DFT results

Crystal	Case	Theory	Strain energy [meV atom⁻¹]	Average in-plane stress (tensile positive) [GPa]
zincblende Si0.5Ge0.5	+1.6% biaxial strain parallel to (001), zero out-of-plane strain	PBEsol	6.004	2.837